Calculated properties

interstitial C near the interface between nitrided SiO$_{2}$ and the (11-20) face of 4H-SiC, 0.9 Å into the 4H-SiC from interface 2, bonded to 1 O at charge +2, bonded to 1 N + 3 Si at charge -2
functional: TASK
remark: one site in one model; includes a wider rearrangement of the stack; the same calculation in HSE06 missed its lab check
U_eff = E(q+1) + E(q−1) − 2E(q) at q = -1: 0.01 eV

an O vacancy near the interface of amorphous Al2O3 on ZnO(11-20), 4.2 Å into the amorphous Al2O3 from interface 1, at a site bonded to 3 Al
functional: TASK
remark: one site in one model; a lower structure may be missing; the same calculation in HSE06 missed its lab check
U_eff = E(q+1) + E(q−1) − 2E(q) at q = +1: -1.79 eV